{"formula": "AlMg5Pd", "sg": "P4/mmm", "xc": "PBEsol", "lowest optical phonon at the zone centre (negative if imaginary) [cm⁻¹]": 123.1}